Computed values

clean Ru(0001) single-crystal surface, ordered monolayer of the thiol C10H5F17S (R-SH → RS* + ½ H2, R = 1H,1H,2H,2H-perfluorodecyl), 2.65 molecules per nm², 1 per cell
functional: optB88-vdW on rev-vdW-DF2 geometries
remark: not checked against measurements; noisy by about 0.05 eV
work function of the bare surface: 5.33 eV

Ne + Rb system (two neutral atoms in free space), lowest electronic state found, head-on collision, by centre-of-mass energy
functional: scalar-relativistic PBE0
remark: not checked against measurements
distance of closest approach at 1000 eV: 0.4566 angstrom
distance of closest approach at 3000 eV: 0.2984 angstrom

bare Rh(111), surface Rh atom (bonded to 9 Rh, and to C and Co of the adsorbate; 0.1 Å above the adsorbate-free surface's top heavy atom) beside the adsorbed product of the step CoCp(CO)2 → Co(C5H5)(CO)* + CO*, coverage 1.01 per nm²
functional: RPBE ΔSCF on r2SCAN+rVV10 geometries
remark: its lab check passed, but had no case like this; the product may have lower forms
Rh 3d5/2 binding energy (referenced to the Fermi level, calibrated to one measured line): 307.03 eV
ΔEB(Rh 3d5/2) relative to the substrate line: -0.19 eV

bare Cu(111), reaction RuO4 → RuO3* + O* at a full inhibitor layer of 1-hexyne (bound by BuCCH → C6H9* + ½ H2; 6.1 per nm²), 1.48 nm² cell, gas at 10 Pa
functional: transition-state theory on rev-vdW-DF2//r2SCAN+rVV10
remark: not checked against measurements; each molecule is taken to wait as the bound ion; from a constrained structure, not a true saddle; the inhibitors move aside, over an unknown barrier; the rate leaves out the wait in a deeper state, so may be far too fast; the top may be a constrained point on the way into the layer; with estimated vibrations
log10 of the backward rate constant (s⁻¹) at 250 °C: -3.7
log10 of the probability of reaction per gas-surface collision at 250 °C: -9.8

isolated slab with 6 metal-atom layers built from bulk ferroelectric Pca21 ZrO2 in the (001) orientation, polar axis c, with 1 × (OH⁻ added on the positive face and H⁺ added on the negative face) per 27 Å² cell
functional: LDA on r2SCAN+rVV10 geometries
remark: not checked against measurements; sensitive to the arrangement of H
vacuum level (VL) offset of the +P face with respect to the −P face: -0.01 eV

Ru + Tl system (two neutral atoms in free space), lowest electronic state found, classical scattering by the repulsive part of the potential, by centre-of-mass energy
functional: scalar-relativistic r2SCAN
remark: not checked against measurements
elastic momentum-transfer cross section Qm at 100 eV: 5.60 Å²
elastic momentum-transfer cross section Qm at 300 eV: 3.63 Å²
elastic momentum-transfer cross section Qm at 1000 eV: 2.09 Å²
elastic momentum-transfer cross section Qm at 3000 eV: 1.18 Å²

RhMg2 in I4/mmm, #139, r2SCAN structure
functional: DFT (PBEsol)
ballistic conductance per unit area across the (001) plane: 0.635 ×10¹⁵ S/m²
ballistic conductance per unit area across the (100) plane: 0.559 ×10¹⁵ S/m²
ballistic conductance per unit area across the (110) plane: 0.494 ×10¹⁵ S/m²
ballistic conductance per unit area across the (101) plane: 0.550 ×10¹⁵ S/m²
ballistic conductance per unit area across the (111) plane: 0.514 ×10¹⁵ S/m²

amorphous phase of In-Ga-Zn-O with 1:3:2 cation stoichiometry, Zn atom (bonded to 4 O; 2.49 Å from the defect) at an O vacancy holding two H (charge +2; as one H on metal and a hydroxyl; the missing O was bonded to 2 Ga and 1 Zn; nearest metals Ga at 1.9 Å, Ga at 2.0 Å, Zn at 2.9 Å, Ga at 3.3 Å and Ga at 3.3 Å)
functional: LAK on r2SCAN geometries
remark: such values missed their lab check; a learned potential made the glass; the sign means little, as η is near 1
⁶⁷Zn NMR quadrupolar coupling parameter C_Q: -11.7 MHz

bare, distorted (100) surface of cubic TaN, N atom (in C6H15NSi; bonded to 2 C and Si, and to Ta of the surface) of reacted SiH3(NiPr2) (split into C6H16NSi (on N and Ta) and H (on Ta)), coverage 0.65 per nm²
functional: r2SCAN on r2SCAN+rVV10 geometries
remark: the thin slab distorts; the surface is metastable, as it has a lower form; other products may be lower
Q_Bader of N (ground state): -1.38 e
Bader charge on N in the core-hole state, including the charge of the hole: -1.25 e
increase in the adsorbate's Bader electron population with the core hole (an overestimate of the charge transfer): 0.52

gas-phase dissociation SiCl(OMe)2 → SiCl(OMe) + OCH3
functional: ωB97M-V//ωB97X-D3(BJ)
remark: not checked against measurements
0 K bond dissociation energy: 2.65 eV

gaseous MoCl3, name: molybdenum trichloride
functional: ωB97X-D3(BJ)
mode 1 harmonic frequency (6 modes sorted low to high): 70 cm^-1
mode 2 harmonic frequency (6 modes sorted low to high): 98 cm^-1
mode 3 harmonic frequency (6 modes sorted low to high): 99 cm^-1
mode 4 harmonic frequency (6 modes sorted low to high): 394 cm^-1
mode 5 harmonic frequency (6 modes sorted low to high): 456 cm^-1
mode 6 harmonic frequency (6 modes sorted low to high): 456 cm^-1

low-cristobalite SiO2(101) with 4.9 single silanol groups per square nanometre, reaction O-H* + SiMe3(OMe) + H2O → O-SiMe3* + MeOH + H2O (first ligand exchange), 1.63 nm² cell
functional: ωB97M-V//r2SCAN+rVV10 with a CCSD(T) cluster correction
remark: r2SCAN+rVV10 missed its lab check on barriers
activation energy with respect to the adsorbed reactant: 1.50 eV
transition-state energy relative to the separated reactants: 0.00 eV
reverse reaction barrier relative to the adsorbed product state: 1.49 eV

NiCl2 (10-14) surface, reaction Ni(PEt3)* + 2 Cl* → Ni vacancy + NiCl2(PEt3)(g) at a top Ni atom (originally bonded to 5 Cl), 1.44 nm² cell
functional: HSE06-D3(BJ)//r2SCAN+rVV10
remark: not checked against measurements; a structure isn't fully relaxed; another spin state is close in energy
etch product desorption energy: 3.57 eV

adsorbed CH3F on Si-terminated TaSi2(10-12)
functional: r2SCAN+rVV10//rev-vdW-DF2
remark: the same calculation in rev-vdW-DF2 missed its lab check
adsorbate binding energy (negative = attractive): -0.23 eV
energy of formation from CH4(g), HF(g) and H2(g): 0.97 eV

Sc + I system (two neutral atoms in free space), lowest electronic state found, spin-unrestricted
functional: scalar-relativistic r2SCAN
remark: spin-contaminated, so the true ground state's may differ
number of excess majority-spin electrons at a distance of 0.3 Å: 0.00
number of excess majority-spin electrons at a distance of 0.35 Å: 0.00
number of excess majority-spin electrons at a distance of 0.45 Å: 0.00

amorphous In-Ga-Zn oxide (In:Ga:Zn = 2:1:2), Zn atom (bonded to 5 O; to 4 O without the defect; 2.52 Å from the defect) at interstitial H (charge -1; as a hydroxyl; nearest metals Zn at 2.5 Å, In at 2.7 Å, Ga at 2.7 Å, Ga at 2.9 Å and Ga at 3.0 Å)
functional: LAK on r2SCAN geometries
remark: such values missed their lab check; a learned potential made the glass; it may ionize in a larger cell; metals trap two of the electrons, and in HSE06 such forms are almost never as stable as charge +1; includes a lasting rearrangement of the glass
⁶⁷Zn NMR quadrupolar coupling parameter C_Q: -16.8 MHz

(100) germanium with a 2×1 dimer reconstruction and every dimer atom singly F-terminated, etch step (*Ge)2GeF2 + HF(g) → (*Ge)GeF3 + *GeH (HF breaking the Ge-Ge back bond; once the site has reacted with 1 F2), 1.28 nm² cell
functional: RPBE//r2SCAN+rVV10
remark: r2SCAN+rVV10 missed its lab check on barriers
reaction barrier measured from the adsorbed initial state: 1.33 eV
transition-state energy relative to the separated reactants: 1.25 eV
backward barrier: 0.83 eV

monoclinic HfO2 in P21/c, C on O's site next to N on O's site, charge 0, spin 1/2, on the O site with 4 Hf at a mean 2.20 Å and the O site with 3 Hf at a mean 2.08 Å, about C1 symmetry, nucleus: Hf with 6 O at 2.07 to 2.19 Å and 1 N at 2.35 Å, 2.99 Å from the atom with the most spin
functional: HSE06 hybrid DFT
remark: this charge is never the stable one; the isotropic part lacks core polarization
isotropic hyperfine coupling constant of ¹⁷⁷Hf: 36.9 MHz
dipolar ¹⁷⁷Hf hyperfine coupling constant T (A∥ = a_iso + 2T): 3.41 MHz

the gas-phase dissociative electron attachment e⁻ + AgO → Ag + O⁻
functional: B2GP-PLYP-D3(BJ)//ωB97X-D3(BJ)
remark: not checked against measurements
thermochemical threshold Eth(0 K): 0.47 eV

isolated Zr atom on a suspended pristine 1T-TiS2 monolayer
functional: r2SCAN+rVV10
remark: this method missed its lab check
E_ads at the most favorable site, referenced to the isolated atom, positive for binding: 6.38 eV
transition-state energy for penetration relative to the free atom: -4.69 eV
energy at the most stable site relative to bulk Zr: -0.42 eV
transition-state energy for passing through the sheet, relative to bulk Zr: 1.27 eV

free-standing SnO2(100) thin film (rutile, P42/mnm, 8 cation layers), bare
functional: r2SCAN+rVV10
remark: not checked against measurements
surface formation energy (mean of both faces): 1.7 J/m²
relative energy with respect to the bulk rutile phase (P42/mnm): 399.0 meV per cation
magnitude of the vacuum potential step across the slab: 0.01 eV

removal of one chlorine atom from an isolated BClBr molecule to leave BBr
functional: B2GP-PLYP-D3(BJ)//ωB97X-D3(BJ)
remark: not checked against measurements
0 K bond dissociation energy: 3.62 eV

freestanding monolayer 2H-MoSe2 with NO at the Se site
functional: dielectric-dependent range-separated hybrid r2SCAN
preferred charge state when the Fermi level lies at the middle of the band gap: 0.00 e
highest accessible stable charge state q: 1 e
q_min (stable charge states): -1 e

gaseous Ru(Me-amd)2(CO)2, name: dicarbonylbis(N,N'-dimethylacetamidinato)ruthenium
functional: ωB97X-D3(BJ)
net atomic charge of ruthenium in the Hirshfeld scheme: 0.42 e
Hirshfeld charge on each N,N'-dimethylacetamidinato ligand: -0.15 e
net charge on each carbonyl ligand from Hirshfeld population analysis: -0.06 e

cubic yttrium sesquioxide, O-site vacancy, net spin 0 μB at charge +2 and 1 μB at charge +1
functional: r2SCAN meta-GGA
total mass-weighted distortion ΔQ (+2/+1): 2.53 amu^½ Å
largest shift in atomic position between the relaxed +2 and +1 charge states: 0.14 angstrom

neutral Si–N hydrolysis of Si(OH)3-NHSiH3 (Si3N4 cluster model) in water, 3 further explicit waters, in pure water, an alternative to the lowest path found, associative path
functional: PBE0-D3(BJ)/SMD//B3LYP-D4
remark: this method missed its lab check; ωB97M-V's Si-N barriers are far below those from measured etch rates
ΔG‡ at 25 °C (maximum rise in G from the reactants or any prior minimum): 87.0 kJ mol⁻¹

β-trisilicon tetranitride in P6_3/m, #176, C dopant on a Si site neighboring an O dopant on a N site, charge 0, spin 1/2, on the N site with 3 Si at a mean 1.73 Å, about Cs symmetry, nucleus: Si with 4 N at 1.72 to 1.77 Å, 2.79 Å from the atom with the most spin, mean of 2 alike
functional: HSE06 hybrid DFT
remark: the isotropic part lacks core polarization
isotropic ²⁹Si hyperfine parameter A_iso: -3.79 MHz
²⁹Si anisotropic hyperfine parameter b (with A∥ = a + 2b): -1.25 MHz

silver (100) surface, bare before adsorption, with 3.0 × 10¹⁴ Cl atoms/cm² adsorbed, reaction HCl(g) → Cl(surface) + 1/2 H2(g), 1.33 nm² cell
functional: rev-vdW-DF2//r2SCAN+rVV10
remark: r2SCAN+rVV10 missed its lab check
avg. reaction energy, zero to current coverage: -0.94 eV

reaction Al(CH3CH(CH2)CH3)2* → Al(CH3CH(CH2)CH3)* + CH3CH(CH2)CH3* on Al-terminated Al3Ta(110)
functional: RPBE//rev-vdW-DF2
remark: this method puts whole depositions too far uphill
reaction energy E_rxn, non-interacting separate adsorbates: -0.09 eV

reaction SiOH* → OH* + Si* on Si-terminated tetragonal WSi2(112)
functional: harmonic transition-state theory on rev-vdW-DF2
remark: this method missed its lab check on barriers; no saddle, as the path falls straight to the products
log10(kf/s⁻¹) at 200 °C: 9.7
log10(kf/s⁻¹) at 300 °C: 10.2
log10(kf/s⁻¹) at 400 °C: 10.5
log10 of the backward rate constant in site⁻¹ s⁻¹ at 300 °C and unit coverages: 5.0

reaction Ir(MeCp)(chd)* + O* → Ir(chd)* + cyclo[C(CH3)(O)CHCHCHCH]* on Ir(211), chd: 1,3-cyclohexadiene
functional: RPBE//rev-vdW-DF2
remark: the saddle is only one stage's, and another may be higher; a much lower path may exist; DFT didn't follow the whole path
Ea relative to separately adsorbed reactants: 3.30 eV

F⁻-induced rupture of the Ge–Ge bond in the model SiGe cluster Ge(SiH3)2(OH)-GeH3 in water, 3 further explicit waters, etchant at 1 mol/L, direct path with no adduct
functional: PBE0-D3(BJ)/SMD//B3LYP-D4
remark: this method missed its lab check; the change with temperature is unreliable; ωB97M-V's barriers for Ge and SiGe are far above those from measured etch rates
log10 of the Eyring rate constant per bond (s⁻¹) at 80 °C and 1 M etchant: -7.9